Computed values

compound; system; theory; remark; result
aqueous deprotonation with ligand loss [Cu(C6H5N3)(H2O)2]⁺ → [Cu(C6H4N3)(H2O)] + H2O + H⁺; ligand, in any protonation state: benzotriazole; LC-ωPBE-D3(BJ)/SMD//B3LYP-D4 with no outer waters and a literature proton hydration energy; "the same calculation in ωB97M-V/SMD missed its lab check; the method's mean absolute error on like measurements is 4.1 log units"; pKa at 25 °C 7.3
reaction [Ga(HO2)(H2O)5]²⁺ ⇌ [Ga(HO2)(OH)(H2O)4]⁺ + H⁺ in aqueous solution; ligand, in any protonation state: peroxide; r²SCAN-D4/SMD//B3LYP-D4 with 12 explicit outer waters; "the same calculation in ωB97M-V/SMD missed its lab check; the method's mean absolute error on like measurements is 2.6 log units"; pKa at 25 °C 4.4
reaction [Pt(H2O)4]²⁺ ⇌ [Pt(OH)(H2O)3]⁺ + H⁺ in aqueous solution; -; LC-ωPBE-D3(BJ)/SMD//B3LYP-D4 with no outer waters and a literature proton hydration energy; "the same calculation in ωB97M-V/SMD missed its lab check; the method's mean absolute error on like measurements is 4.1 log units"; pKa at 25 °C 0.2
solution-phase equilibrium [VO(C2HO4)(OH)(H2O)2]⁺ ⇄ [VO(C2O4)(OH)(H2O)2] + H⁺ (solvent: water); ligand, in any protonation state: oxalate; r²SCAN-D4/SMD//B3LYP-D4 with 12 explicit outer waters; "the same calculation in ωB97M-V/SMD missed its lab check; the method's mean absolute error on like measurements is 2.6 log units; a species often fell apart among outer waters"; pKa at 25 °C -6.3
aqueous equilibrium C6H22N4⁴⁺ ⇌ C6H21N4³⁺ + H⁺; ligand, in any protonation state: triethylenetetramine; r²SCAN-D4/SMD//B3LYP-D4 with 12 explicit outer waters; the method's mean absolute error on like measurements is 2.0 log units; pKa at 25 °C 3.1
aqueous equilibrium C2H5O7P2³⁻ ⇌ C2H4O7P2⁴⁻ + H⁺; ligand, in any protonation state: 1-hydroxyethane-1,1-diphosphonate; ωB97M-V/C-PCM//B3LYP-D4 with no outer waters and a literature proton hydration energy; the same calculation in ωB97M-V/SMD missed its lab check; pKa at 25 °C 29.1
the aqueous equilibrium [Ru(C4H4O6)(H2O)4]⁺ ⇌ [Ru(C4H3O6)(H2O)3] + H2O + H⁺; ligand, in any protonation state: L-tartrate; PBE0-D3(BJ)/SMD//B3LYP-D4 with no outer waters and a literature proton hydration energy; "the same calculation in ωB97M-V/SMD missed its lab check; the method's mean absolute error on like measurements is 4.1 log units"; pKa at 25 °C -2.2
the aqueous equilibrium [SrCl(H2O)7]⁺ ⇌ [SrCl(OH)(H2O)5] + H2O + H⁺; -; r²SCAN-D4/SMD//B3LYP-D4 with 12 explicit outer waters; "the same calculation in ωB97M-V/SMD missed its lab check; the method's mean absolute error on like measurements is 2.6 log units"; pKa at 25 °C 12.6
solution-phase equilibrium [Zn(C2HO4)(H2O)4]⁺ ⇄ [Zn(C2O4)(H2O)4] + H⁺ (solvent: water); ligand, in any protonation state: oxalate; ωB97M-V/SMD//B3LYP-D4 with 12 explicit outer waters; "this method missed its lab check; the method's mean absolute error on like measurements is 1.6 log units"; "pKa at 25 °C 0.2; standard Gibbs energy of reaction at 25 °C 1.2 kJ/mol"
aqueous deprotonation with ligand loss [Cu(C2H4NO2)(H2O)4]⁺ → [Cu(C2H4NO2)(OH)(H2O)2] + H2O + H⁺; ligand, in any protonation state: glycinate; ωB97M-V/SMD//B3LYP-D4 with no outer waters and a literature proton hydration energy; "this method missed its lab check; the method's mean absolute error on like measurements is 4.1 log units"; "pKa at 25 °C 5.5; standard Gibbs energy of reaction at 25 °C 31.4 kJ/mol"
the aqueous equilibrium [Cd(NO3)(H2O)5]⁺ ⇌ [Cd(NO3)(OH)(H2O)4] + H⁺; ligand, in any protonation state: nitrate; r²SCAN-D4/SMD//B3LYP-D4 with 12 explicit outer waters; "the same calculation in ωB97M-V/SMD missed its lab check; the method's mean absolute error on like measurements is 2.6 log units; a species may have a lower form"; pKa at 25 °C 7.9
reaction [Cu(NH3)(H2O)4]²⁺ ⇌ [Cu(NH3)(OH)(H2O)3]⁺ + H⁺ in aqueous solution; -; r²SCAN-D4/SMD//B3LYP-D4 with 12 explicit outer waters; "the same calculation in ωB97M-V/SMD missed its lab check; the method's mean absolute error on like measurements is 2.6 log units; a structure keeps a stray imaginary mode"; pKa at 25 °C 3.3
the aqueous equilibrium [Y(HO2)(H2O)6]²⁺ ⇌ [Y(HO2)(OH)(H2O)5]⁺ + H⁺; ligand, in any protonation state: peroxide; ωB97M-V/SMD//B3LYP-D4 with 12 explicit outer waters plus a DLPNO-CCSD(T) correction found without them; "the same calculation in ωB97M-V/SMD missed its lab check; the method's mean absolute error on like measurements is 1.9 log units"; pKa at 25 °C 5.6
the aqueous equilibrium [SiF(OH)4]⁻ ⇌ [SiO2F(OH)]²⁻ + H2O + H⁺; -; ωB97M-V/SMD//B3LYP-D4 with 12 explicit outer waters plus a DLPNO-CCSD(T) correction found without them; "the same calculation in ωB97M-V/SMD missed its lab check; the method's mean absolute error on like measurements is 1.9 log units"; pKa at 25 °C 11.6
the aqueous equilibrium [Ge(H3SiO4)(OH)3] + H2O ⇌ [Ge(H3SiO4)(OH)4]⁻ + H⁺; ligand, in any protonation state: silicate; ωB97M-V/SMD//B3LYP-D4 with no outer waters and a literature proton hydration energy; "this method missed its lab check; the method's mean absolute error on like measurements is 4.1 log units"; "pKa at 25 °C 6.5; standard Gibbs energy of reaction at 25 °C 37.4 kJ/mol"
protolytic equilibrium [SnF(OH)3(H2O)2] ⇌ [SnF(OH)4(H2O)]⁻ + H⁺ in aqueous medium; -; ωB97M-V/SMD//B3LYP-D4 with 12 explicit outer waters; "this method missed its lab check; the method's mean absolute error on like measurements is 1.6 log units"; "pKa at 25 °C 1.9; standard Gibbs energy of reaction at 25 °C 11.0 kJ/mol"
the aqueous equilibrium [Hf(C2O4)(OH)2(H2O)3] ⇌ [Hf(C2O4)(OH)3(H2O)]⁻ + H2O + H⁺; ligand, in any protonation state: oxalate; PBE0-D3(BJ)/SMD//B3LYP-D4 with 12 explicit outer waters; "the same calculation in ωB97M-V/SMD missed its lab check; the method's mean absolute error on like measurements is 2.2 log units"; pKa at 25 °C 5.2
dissociation of [Cu(C3H4N2)(H2O)3]⁺ into [Cu(C3H4N2)(OH)], 2 H2O and H⁺ in aqueous solution; ligand, in any protonation state: pyrazole; r²SCAN-D4/SMD//B3LYP-D4 with no outer waters and a literature proton hydration energy; "the same calculation in ωB97M-V/SMD missed its lab check; the method's mean absolute error on like measurements is 4.0 log units"; pKa at 25 °C 5.4
aqueous dissociation ([Ce(C6H5O2)(H2O)7]^2+ = [Ce(C6H4O2)(H2O)6]^+ + H2O + H^+); ligand, in any protonation state: catecholate; r²SCAN-D4/SMD//B3LYP-D4 with 12 explicit outer waters; "the same calculation in ωB97M-V/SMD missed its lab check; the method's mean absolute error on like measurements is 2.6 log units; Ce's f orbital was held fixed, which can move it by several kJ/mol"; pKa at 25 °C 3.6
loss of H⁺ from [RuF4(H2O)2]⁻ to give [RuF4(OH)(H2O)]²⁻ in aqueous solution; -; LC-ωPBE-D3(BJ)/SMD//B3LYP-D4 with no outer waters and a literature proton hydration energy; "the same calculation in ωB97M-V/SMD missed its lab check; the method's mean absolute error on like measurements is 4.1 log units"; pKa at 25 °C 12.7
the aqueous equilibrium [MoOF(OH)3]⁻ + H2O ⇌ [MoOF(OH)4]²⁻ + H⁺; -; PBE0-D3(BJ)/SMD//B3LYP-D4 with no outer waters and a literature proton hydration energy; "the same calculation in ωB97M-V/SMD missed its lab check; the method's mean absolute error on like measurements is 4.1 log units"; pKa at 25 °C 21.4
the aqueous equilibrium [Fe(C6H6O7)(H2O)4]⁺ ⇌ [Fe(C6H5O7)(H2O)3] + H2O + H⁺; ligand, in any protonation state: citrate; r²SCAN-D4/SMD//B3LYP-D4 with no outer waters and a literature proton hydration energy; "the same calculation in ωB97M-V/SMD missed its lab check; the method's mean absolute error on like measurements is 4.0 log units"; pKa at 25 °C -2.0
C5H12NO2S⁺ = C5H11NO2S + H⁺ in aqueous solution; ligand, in any protonation state: L-methioninate; r²SCAN-D4/SMD//B3LYP-D4 with 12 explicit outer waters; the method's mean absolute error on like measurements is 2.0 log units; pKa at 25 °C -0.6
aqueous dissociation ([Zn(C2H8N2)(H2O)4]^2+ = [Zn(C2H8N2)(OH)(H2O)2]^+ + H2O + H^+); ligand, in any protonation state: ethylenediamine; r²SCAN-D4/SMD//B3LYP-D4 with no outer waters and a literature proton hydration energy; "the same calculation in ωB97M-V/SMD missed its lab check; the method's mean absolute error on like measurements is 4.0 log units"; pKa at 25 °C 8.5